DFT results

At the r²SCAN+rVV10 level, Ni/Ag(111) (single adatom, 1.5% biaxial compression) shows a distance to the nearest Ag atom (at its lowest site) of 2.53 Å, a height above the clean surface's outermost atom (at its lowest site) of 1.88 Å, a Bader charge (at its lowest site) of 0.13 e, a magnitude of its Hirshfeld spin moment (at its lowest site) of 1.10 μB and an energy in the hcp hollow less that in the fcc hollow of 0.008 eV.